Calculated properties

KSbCl4 in No. 36 by HSE -> calculated direct gap Eg^dir 1.63 eV
Ag2GaTe2I in I-4m2, element: Ag by r²SCAN, harmonic -> lowest optical phonon frequency ω_opt(Γ) in r2SCAN (< 0 if imaginary) 25 cm^-1, ω_max(Γ) (r2SCAN, no LO-TO splitting) 222 cm^-1, r2SCAN minimum phonon frequency ω_min over cell-doubling modes (< 0 if imaginary) 16 cm^-1, r2SCAN most negative phonon frequency (0 if no imaginary modes) 0 cm^-1, highest frequency in the r²SCAN phonon dispersion 226 cm^-1, average phonon frequency ⟨ω⟩ calculated with r2SCAN 99 cm^-1
CsK4Bi2 in No. 166 by r²SCAN+rVV10 -> atomic volume 45.7 Å^3/atom
sodium tetrachloropalladate in No. 83 by r²SCAN (remark: without LO-TO splitting) -> highest-frequency Γ mode without LO–TO splitting 333 cm^-1
BiSI in Pmmn by r²SCAN -> CBM effective mass 0.18 mₑ
Na2ZnSnSe4 in No. 82 by r²SCAN+rVV10 -> net spin moment 0.00 μ_B/atom
CsPdPSe4 in No. 140 by r²SCAN, of the electrons alone, at long wavelengths -> n_max − n_min 0.748, refractive index 2.135
CuZn4PS3 in No. 156 by r²SCAN -> calculated energy gap 0.41 eV
Rh4Hg3Sn in Im-3m by GGA-PBEsol -> ωln 10.3 meV, electron–phonon coupling constant times mean square phonon energy 18 meV²
Sc6CoTe2 in No. 189 by r²SCAN+rVV10 -> transport spin polarisation Pt (negative for minority spin) 18 %, vF (rms) 2.00 10⁵ m/s, minimum plasma frequency over all directions 1.56 eV, product of bulk resistivity and electron mean free path 22.9 10⁻¹⁶ Ω m², ρλ along the best axis 12.4 10⁻¹⁶ Ω m², resistivity scaling figure of merit ρ0 × λ (worst axis) 39.8 10⁻¹⁶ Ω m²
Tc4Fe2GeSb in No. 166 by r²SCAN -> density 10.20 g/cc, ΔE vs. competing phases 66 meV atom⁻¹, E_coh 5.10 eV atom⁻¹, D(EF) 0.63 per eV per atom
Na2Li2SrP2 in No. 166 by r²SCAN+rVV10 -> atomic volume 20.6 Å^3/atom